Simulation summary

At the rVV10 level, hexagonal WTaSe2Te2 [P-6m2, hexagonal] shows a formation energy per atom of -0.28 eV per atom. According to DFT-PBEsol, hexagonal Al3CoIr2Ti3 [P-62m, hexagonal] has a formation energy per atom of -0.76 eV per atom. According to SevenNet-0 (machine-learned potential), tetragonal SnNI [P4/nmm, tetragonal] (remark: doubtful: it includes the strain energy of another functional's geometry) has a formation energy per atom of 0.15 eV per atom. According to DFT-PBEsol, hexagonal La2RbCsO4 [P-6m2, hexagonal] has a formation energy per atom of -2.64 eV per atom. According to PET-OMAD-S (machine-learned potential), Mg2CdZn2Te5 [I-4m2] has a formation energy per atom of -0.56 eV per atom. According to vdW-DF2, hexagonal HgCdO2 [P63/mmc, hexagonal] has a formation energy per atom of -0.82 eV per atom. According to DFT-HSE06, tetragonal W3Ta [P4/mmm, tetragonal] has a formation energy per atom of -0.09 eV per atom. At the DFT (LDA) level, monoclinic AgYCa2Se4 [P2/m, monoclinic] shows a formation energy per atom of -1.61 eV per atom. According to MACE-MPA-0 (machine-learned potential), trigonal Al8LaZn3 [P3m1, trigonal] has a formation energy per atom of 0.00 eV per atom. At the DFT-r2SCAN level, trigonal Ga2Zn2GdSr [P-3m1, trigonal] shows a formation energy per atom of -0.54 eV per atom. According to PET-OMat-S (machine-learned potential), rhombohedral Zr2MgN [R-3m, rhombohedral] has a formation energy per atom of -0.92 eV per atom. At the DFT-PBEsol level, trigonal AuAg2Li3At6 [P31m, trigonal] shows a formation energy per atom of -0.62 eV per atom. According to r2SCAN+D3(BJ), monoclinic IO2F [Cc, monoclinic] (remark: doubtful: it relaxed to a cell whose proportions differ from the given one's by over 8%) has a formation energy per atom of -0.76 eV per atom. At the DFT-PBEsol level, SrZn2GaSn [Imm2] shows a formation energy per atom of -0.36 eV per atom. At the DFT-PBEsol level, orthorhombic SnSr3O4 [Amm2, orthorhombic] shows a formation energy per atom of -2.44 eV per atom. At the DFT-r2SCAN level, orthorhombic Ga2RhIn3 [Immm, orthorhombic] shows a formation energy per atom of -0.16 eV per atom.